According to PBE0-D3(BJ), gaseous Bi(OEt)3 has a d$_{min}$(Bi-O), central atom to ligand of 2.044 Å, a r$_{max}$(Bi–O), central atom to ligand of 2.055 Å, an intrinsic atomic orbital partial charge on the central bismuth of 1.47 e and a QTAIM atomic charge q(Bi) at the central atom of 1.81 e. At the PBE0-D3(BJ) level, gaseous [Bi(OiPr)3]2 shows a d$_{min}$(Bi-O), central atom to ligand of 2.053 Å, a r$_{max}$(Bi–O), central atom to ligand of 2.625 Å, an intrinsic atomic orbital partial charge on the central bismuth of 1.48 e, a QTAIM atomic charge q(Bi) at the central atom of 1.87 e and a M···M distance (M = central atom) of 3.924 Å. At the ωB97X-D3(BJ) level, gaseous Bi(OMe)2⁺ (singlet, cation of: dimethoxobismuth) shows a shortest Bi–O bond length (central atom to ligand) of 1.957 Å, a center-to-ligand d$_{max}$(Bi–O) of 1.976 Å and a θ_O-Bi-O of 95 degrees.